First-principles data

the He–In pair (neutral atoms, isolated) (lowest electronic state found, relative to the separated-atom limit) was studied in scalar-relativistic r2SCAN (remark: not checked against measurements), where its E_int at R = 0.3 Å equals 863.0 eV, its E_int at R = 0.35 Å equals 595.0 eV, its E_int at R = 0.4 Å equals 420.0 eV, its E_int at R = 0.45 Å equals 304.0 eV, its E_int at R = 0.5 Å equals 225.7 eV and its E_int at R = 0.6 Å equals 133.0 eV.
O-vacancy defect near the interface of an amorphous Al2O3 film on amorphous In3GaZn2O8 (1.3 Å into the amorphous In3GaZn2O8 from interface 1, total charge +1, reaction: H in the O vacancy → the vacancy + H on a nearby anion) was studied in r2SCAN + transition-state theory with a kT/h prefactor (remark: one path at one site in one model; not checked against measurements), where its log10(kf/s⁻¹) with zero-point energy correction at 125 °C equals -4.8, its log10(kf/s⁻¹) with zero-point energy correction at 400 °C equals 2.7, its log10 of the ZPE-corrected reverse rate constant in s⁻¹ at 125 °C equals 2.7 and its log10 of the ZPE-corrected reverse rate constant in s⁻¹ at 400 °C equals 7.1.
Within DFT-HSE06, interstitial O in amorphous InGaZnO4 of low density (5.53 g/cm³) (at a site where it rests at charge 0 as a peroxide ion, with O bonded to Zn at 2.00 Å, Ga at 2.05 Å, In at 2.38 Å, and O bonded to Zn at 1.97 Å, Zn at 2.11 Å, Fermi level at the conduction band minimum, against ½O2) (remark: a learned potential made the glass; not checked against measurements, and a related check on crystals missed; one site in one model) is found to have an E_form, charge state 0 of 1.00 eV.
The band of the torsion of OH bonded to Hf (the lower in wavenumber of 2 such; one mode per cell) at the reacting site after the step O-H* + HfI4 → O-HfI3* + HI on OH-covered monoclinic HfO2(-111) (2.3 terminal OH nm⁻², 2.3 bridging OH nm⁻²) (lateral cell size 1.3 nm²) was studied in r2SCAN+rVV10 (remark: the product may have lower forms; less sure, as it couples to atoms that were held), where its relative contribution of the named vibration to the band equals 76 %.
Within r2SCAN molecular dynamics, the recoil ejection of H from the surface of F- and NH-containing amorphous Si3N4 after atomic rearrangement (outermost H coordinated to 1 N of the surface, one run after a 5.804 eV kick straight out along the normal, lateral cell area 1.16 nm², 0 K) (remark: a learned potential made the glass) is found to have an atomic-sphere magnetic moment of the H at t = 1.71 fs of 0.00 Bohr magnetons, an atomic-sphere magnetic moment of the H at t = 4 fs of 0.00 Bohr magnetons, an atomic-sphere magnetic moment of the H at t = 9.06 fs of 0.34 Bohr magnetons, an atomic-sphere magnetic moment of the H at t = 15.49 fs of 0.38 Bohr magnetons and an atomic-sphere magnetic moment of the H at t = 22.61 fs of 0.38 Bohr magnetons.
the protonolysis reaction MoF6(g) + HCOOH(g) → Mo(HCOO)F5(g) + HF(g) was studied in ωB97M-V//ωB97X-D3(BJ) (remark: this method missed its lab check on transition metals' reaction enthalpies), where its molar reaction enthalpy ΔrH at T = 298 K equals 42.0 kJ mol⁻¹, its molar Gibbs energy change on reaction at 100 °C and a pressure of 1 bar equals 41.6 kJ mol⁻¹, its molar Gibbs energy change on reaction at 200 °C and a pressure of 1 bar equals 41.8 kJ mol⁻¹, its molar Gibbs energy change on reaction at 300 °C and a pressure of 1 bar equals 41.9 kJ mol⁻¹ and its molar Gibbs energy change on reaction at 400 °C and a pressure of 1 bar equals 41.9 kJ mol⁻¹.
The band of the bend of NH bonded to two Si (one mode per cell) at the reacting site after the step N-H* + SiMe3(NMe2) → N-SiMe3* + HNMe2 on α-cristobalite SiO2(101) at a coverage of 4.9 NH2 nm⁻² (lateral cell size 1.6 nm²) was studied in r2SCAN+rVV10 (remark: not checked against measurements; one of several forms of this termination; the product may have lower forms), where its IR intensity per cell with the field normal to the surface equals 110 km/mol.
The reaction Ru(tmm)(CO)3 → Ru(CO)3* + tmm* (Ru(tmm)(CO)3 = tricarbonyl(trimethylenemethane)ruthenium) at a full inhibitor layer of pyridine (bound by pyridine → C5H4N* + H*; 3.8 per nm²), less one molecule per cell, on clean C54-TiSi2(001) (1.57 nm² surface unit cell, gas-phase pressure of 10 Pa) was studied in transition-state theory on optB88-vdW//r2SCAN+rVV10 (remark: not checked against measurements; an upper limit; from a constrained structure, not a true saddle; the final products' energy is unknown; the inhibitors move aside, over an unknown barrier; the slab has a lower form; the true top may be higher; with estimated vibrations), where its log₁₀ of the net reaction rate per surface site (s⁻¹) at 150 °C, side reactions ignored equals -15.3, its log₁₀ of the net reaction rate per surface site (s⁻¹) at 250 °C, side reactions ignored equals -12.8 and its log₁₀ of the net reaction rate per surface site (s⁻¹) at 350 °C, side reactions ignored equals -11.1.
the gas-phase dissociation MoPhCl5⁻ → MoPhCl4⁻ + Cl was studied in ωB97M-V//ωB97X-D3(BJ) (remark: not checked against measurements; far from the other functionals), where its energy of dissociation at 0 K equals 1.64 eV.
the sublimation Ga2(dmae)2(Me)4(s) → Ga2(dmae)2(Me)4(g) (molecular crystal, space group Pna21, hypothetical packing copied from the In analogue) was studied in r2SCAN+rVV10//rev-vdW-DF2 (remark: the same calculation in rev-vdW-DF2 missed its lab check on differences between like compounds), where its static energy of sublimation ΔE_sub, phonons and molecular vibrations excluded equals 120.8 kJ mol⁻¹ and its enthalpy change on sublimation at 298 K equals 116.3 kJ mol⁻¹.
Pd5AlI2 (I4/mmm, #139) (after r2SCAN structural relaxation) was studied in r2SCAN + spin-orbit coupling (remark: without dispersion, so weakly bound layers or chains may lie too far apart), where its average carrier speed at the Fermi level equals 3.98 ×10⁵ m/s.
Within PBE0-D3(BJ)/SMD//B3LYP-D4 with no outer waters and a literature proton hydration energy, the aqueous equilibrium [Ga(C3H4N2)(H2O)5]³⁺ ⇌ [Ga(C3H4N2)(OH)(H2O)4]²⁺ + H⁺ (ligand, in any protonation state: imidazole) (remark: the same calculation in ωB97M-V/SMD missed its lab check; the method's mean absolute error on like measurements is 4.1 log units) is found to have an acid dissociation constant (pKa) at 25 °C of -1.3.
Pd in an interstitial position in AlN was studied in r2SCAN with HSE06 band edges (remark: a lower state may be missing; a charge may not be stable), where its highest stable defect charge state equals 4 e and its q_min (lowest stable charge state) equals -2 e.
Within transition-state theory on optB88-vdW//r2SCAN+rVV10, bis(cyclopentadienyl)cobalt adsorbed on a full inhibitor layer of acetylacetone (enol) (bound by Hacac → C5H7O2* + ½ H2; 2.7 per nm²) on clean (111) facet of Cu (lateral cell area: 1.48 nm²) (remark: not checked against measurements; the inhibitors move aside, over an unknown barrier; with estimated vibrations) is found to have an Arrhenius desorption activation energy of the intact molecule at 250 °C of 0.79 eV, a log10(k_des/s⁻¹) for molecular desorption at 150 °C of 7.0, a log10(k_des/s⁻¹) for molecular desorption at 250 °C of 8.8 and a log10(k_des/s⁻¹) for molecular desorption at 350 °C of 10.0.
Within rev-vdW-DF2, the reaction cyclo[CCCHCHCH]* → CCHCHCHC* on Mo(110) (remark: not checked against measurements) is found to have a reaction energy with each species adsorbed separately of -0.43 eV.
Within DD-r2SCAN, substitutional Cl on the C site paired with a C vacancy in 4H-SiC (at two h-type C lattice sites, spin moment 1 μB in the +2 charge state and 0 μB in the +1 charge state, the +2 state being metastable rather than the lowest-energy form) (remark: such values missed their lab check) is found to have a FWHM at 0 K of the luminescence from electron capture by a centre of charge +2 of 0.40 eV and a full width at half maximum of the emission band at 0 K for hole capture at charge +1 of 0.37 eV.
Within rev-vdW-DF2, ZrCp(NMe2)3 adsorbed on Ru(0001), with a full layer of H in fcc hollows (adsorbed as the whole molecule, 0.99 per square nanometre) (remark: not checked against measurements; at best metastable, as a reacted form is lower in r2SCAN+rVV10) is found to have an E_ads (negative for stable adsorption) of -0.89 eV.
CO/Pt(111) was studied in optB88-vdW//rev-vdW-DF2 (remark: the same calculation in rev-vdW-DF2 missed its lab check), where its adsorption energy (negative values indicate binding) equals -1.82 eV and its E_form (ref. CH4(g), H2O(g), H2(g)) equals 0.81 eV.
Within DFT-PBEsol, La–Y co-doped polar o-phase HfO2 (Pca2_1) with La on 6.25% and Y on 6.25% of cation sites, compensated by vacancies on 3.12% of O sites (fully relaxed, single Hf28La2Y2O62 SQS) (remark: not checked against measurements) is found to have an average high-frequency dielectric constant ε∞ of 5.02.
Within detailed balance with unit sticking on rev-vdW-DF2, CH4 adsorbed on Al-terminated γ-TiAl(110) (remark: this method missed its lab check on binding energies) is found to have a lg(k_des/s⁻¹) at T = 200 °C of 11.6, a lg(k_des/s⁻¹) at T = 300 °C of 11.6 and a lg(k_des/s⁻¹) at T = 400 °C of 11.5.
Within DFT-r2SCAN, an Ru atom dissolved interstitially in amorphous In2O3 (charge state 0, averaged over the lowest-energy site in each cell) (remark: this method missed its lab check; a learned potential made the glass; charge or spin leaves the guest in some cells) is found to have a nearest-neighbour distance from Ru of 2.06 Å.
Within scalar-relativistic CCSD(T), the V–Hf pair (neutral atoms, isolated) (lowest state found, head-on (180° c.m. scattering), c.m. energies) (remark: not checked against measurements; lacks spin-orbit coupling, which matters here; less sure, as one determinant describes the pair poorly) is found to have a r_min at 1 eV of 1.691 Å, a r_min at 3 eV of 1.610 Å and a r_min at 10 eV of 1.461 Å.
Within harmonic transition-state theory on RPBE//rev-vdW-DF2, the reaction W(C6H6)2* → W(cyclo[CCHCHCHCHCH])(C6H6)* + H* on Si-terminated tetragonal WSi2(112) (remark: the barrier may be too low, as DFT didn't follow the whole path; the barrier may be far too high, as the path may not begin at the reactant's lowest pose; no saddle, as the path falls straight to the products) is found to have a log₁₀ of the forward rate constant kf (s⁻¹) at 200 °C of 11.0, a log₁₀ of the forward rate constant kf (s⁻¹) at 300 °C of 11.3, a log₁₀ of the forward rate constant kf (s⁻¹) at 400 °C of 11.6, a log10 of the site-normalized backward rate constant in s⁻¹ at unit coverages, 300 °C of -7.9 and a log10 of the reaction probability per gas-surface collision at 300 °C of -7.4.
Within r2SCAN+rVV10//rev-vdW-DF2, the reaction Mo(N(CH3)2)2(NH2)* → Mo(N(CH3)2)2(NH)* + H* on Mo/N-terminated β-Mo2N(001) (remark: the same calculation in rev-vdW-DF2 missed its lab check) is found to have an ETS − EIS, with the adsorbed reactant as initial state of 1.18 eV.